| Crystal | Space group | Theory | Reflectivity at 450 nm [%] | Reflectivity at 550 nm [%] | Reflectivity at 633 nm [%] | Reflectivity at 650 nm [%] |
|---|---|---|---|---|---|---|
| Au5Zn3In | P63/mcm | r²SCAN | 71 | 76 | 77 | 77 |
| Ca2Ge3Pt2 | Cmcm | r²SCAN | 46 | 46 | 44 | 44 |
| Mg2Pd3Si | Cmmm | r²SCAN | 34 | 54 | 71 | 74 |
| Nb12PtAl3 | Pmmm | r²SCAN | 58 | 63 | 65 | 65 |
| InS2Ta | P-6m2 | r²SCAN | 32 | 35 | 40 | 37 |
| LaYNi4 | F-43m | r²SCAN | 57 | 60 | 55 | 54 |
| AuIrZr6 | I4/mmm | r²SCAN | 54 | 63 | 64 | 64 |
| A15 V3Ir | Pm-3n | r²SCAN | 63 | 65 | 66 | 67 |
| Sc5Pt3 | P63/mcm | r²SCAN | 44 | 53 | 61 | 61 |
| CuNiSr | P-6m2 | r²SCAN | 53 | 49 | 48 | 49 |
| MoNb14Pd | P4/mmm | r²SCAN | 58 | 64 | 67 | 68 |
| Ag2In4Zr3 | C2/m | r²SCAN | 45 | 44 | 47 | 48 |